DFT results

- Al7Ga9O24 (space group No. 6): DFT (r2SCAN) density 5.02 g/cm³, energy above competing phases 3 meV/atom, cohesive energy 5.59 eV/atom
- lithium hafnate (Li2HfO3) (space group No. 12): DFT (r2SCAN) density 6.57 g/cm³, energy above competing phases 33 meV/atom, cohesive energy 5.98 eV/atom [observed: Li2HfO3 (Cc): density = 6.54 g/cm³ (directly measured, not X-ray density)]
- AsGeO6Sc (space group No. 149): DFT (r2SCAN) density 5.18 g/cm³, energy above competing phases 21 meV/atom, cohesive energy 5.32 eV/atom
- AuCu3-type Ge3U: DFT (r2SCAN) density 9.98 g/cm³, energy above competing phases -20 meV/atom, cohesive energy 4.59 eV/atom, states at Fermi level 0.76 per eV per atom [observed: density = 10.245 g/cm³ (Cu3Au type, X-ray)]